Calculated properties

Q: What does r2SCAN molecular dynamics give for one impact of a neutral 15 eV Ar atom on p(2×2)-reconstructed clean Si(100) with buckled dimers (arriving at 90° to the surface plane, directed at a point 0.1 Å from the highest silicon atom, line of approach 0.10 Å from top Si and 1.82 Å from Si 1.4 Å down from the top, target at 0 K, depths beneath the host's outermost atom, negative toward the vacuum) (remark: one trajectory, not a mean)?
A: The depth of the projectile (at 74.3 fs) is -0.62 Å, the depth of the projectile (at 114.9 fs) is -0.41 Å, the depth of the projectile (at 198.9 fs) is -0.60 Å, the depth of the projectile (at 267.9 fs) is -1.26 Å, the depth of the projectile (at 366.9 fs) is -2.51 Å and the depth of the projectile (at 432.9 fs) is -3.38 Å.

Task: estimate the r2SCAN+rVV10 result for polar o-Hf0.5Zr0.5O2 co-doped with cation-site V (6.25%) and anion-site N (3.12%) (at zero stress, one Hf15Zr15V2O62N2 SQS realization, spatially uniform switching, roles of polar and spacer layers exchanged).
Answer: mean travel of the anions relative to the cations 0.503 Å and effective charge of an anion over its travel -1.95 e

Task: estimate the r2SCAN-D4//ωB97X-D3(BJ) result for the gas-phase dissociative ionization e⁻ + In(MeCp)Me → InMe + MeCp⁺ + 2 e⁻ (remark: not checked against measurements; a ground state's spin is unsure).
Answer: thermochemical threshold energy at 0 K 9.03 eV

Task: estimate the ωB97X-D3(BJ) result for gaseous Ir(C5Me5)(C2H4)⁻ (doublet, anion of: (ethylene)(pentamethylcyclopentadienyl)iridium).
Answer: zero-point energy 7.444 eV

Task: estimate the r2SCAN ΔSCF on r2SCAN+rVV10 geometries result for a surface Ga atom (bonded to 4 O, and to N of the adsorbate; 1.0 Å below the adsorbate-free surface's top heavy atom) beside intact adsorbed SiH3(NMe2) on amorphous InGaZnO4 bearing 6.9 OH groups per square nanometer (coverage 0.86 × 10¹⁴ cm⁻²) (remark: its lab check passed, but had no case like this; one small patch, and a learned potential made the glass; the surface is metastable, as it has a lower form; partly dissociated, with a bond stretched by over 18%).
Answer: core-level Ga 2p3/2 binding-energy shift (relative to the substrate's own line) 0.20 eV, initial-state part of the Ga 2p3/2 shift (relative to the substrate's own line) -0.09 eV and final-state (screening) part of the Ga 2p3/2 shift (relative to the substrate's own line) 0.29 eV

Task: estimate the LAK on r2SCAN geometries result for an O atom (bonded to 1 In and 3 Zn at 1.98 to 2.16 Å) in amorphous In-Zn oxide (In:Zn = 1:1) (defect-free, quenched sample 3) (remark: such values missed their lab check; a learned potential made the glass; the sign means little, as η is near 1).
Answer: quadrupole coupling C_Q of ¹⁷O -1.96 MHz

Q: What does rev-vdW-DF2 give for Rh(CH2CHCH2)(CO)2(ads) → Rh(CH2CHCH2)(CO)(ads) + CO(ads) on Rh(111) (remark: this method puts whole depositions too far uphill)?
A: The reaction energy (each species adsorbed separately) is -0.11 eV.

Q: What does optB88-vdW//rev-vdW-DF2 give for the reaction Zn(Me-amd)* → Zn* + Me-amd* on Cu(111) (Me-amd: N,N'-dimethylacetamidinate) (remark: this method puts whole depositions too far uphill)?
A: The reaction energy (each species adsorbed separately) is 0.00 eV.

Q: What does PBEsol on r2SCAN geometries give for Li in solid solution in TaSi2 in No. 180 (chemical-potential range limited by precipitation of the pure elements or by vacancies forming spontaneously, without other compounds as competing phases) (remark: the same calculation in r2SCAN missed its lab check; this route is in doubt)?
A: The equilibrium activation energy of diffusion by Si vacancies, from its most stable site (Ta-rich) is 2.26 eV and the equilibrium activation energy of diffusion by Si vacancies, from its most stable site (Si-rich) is 3.81 eV.

Task: estimate the CCSD(T)//ωB97X-D3(BJ) result for the gas-phase dissociative ionization e⁻ + EtPO3H2 → CH3CH2P(O)OH⁺ + OH + 2 e⁻ (parent molecule: ethylphosphonic acid) (remark: not checked against measurements).
Answer: thermochemical threshold energy at 0 K 12.50 eV

Q: What does RPBE//rev-vdW-DF2 give for the H-transfer step from adsorbed CH3CHCHCCH to the Mo(321) surface, CH3CHCHCCH* → CH3CCHCCH* + H*?
A: The activation barrier from the adsorbed reactant is 0.51 eV and the energy of the transition state relative to the gas-phase reactant is -2.53 eV.

Q: What does optB88-vdW//r2SCAN+rVV10 give for the reaction [C2H3O2]* + Ru(tmm)(CO)3 → [C2H3O2]Ru(tmm)(CO)2* + CO (Ru(tmm)(CO)3 = tricarbonyl(trimethylenemethane)ruthenium) at a full inhibitor layer of acetic acid (bound by AcOH → C2H3O2* + ½ H2; 6.8 per nm²) on Co (0001), bare (1.47 nm² periodic slab model) (remark: not checked against measurements; from a constrained structure, not a true saddle)?
A: The transition-state energy (relative to the separated reactants) is 1.48 eV and the activation barrier (from the adsorbed state) is 2.07 eV.